{"formula": "Hg3CdSeTe3", "sg": "Pmm2", "xc": "DFT-PBEsol", "bulk modulus K [GPa]": 44}
{"formula": "KNa3N4Cl2", "sg": "Cm", "xc": "DFT-PBEsol", "bulk modulus K [GPa]": 24}
{"formula": "BiInTe₂", "sg": "R3m, rhombohedral", "xc": "PET-MAD-S 1.6 (machine-learned potential)", "bulk modulus K [GPa]": 30}
{"formula": "Al₅PtMg", "sg": "P4/mmm, tetragonal", "xc": "DFT-PBEsol", "bulk modulus K [GPa]": 93}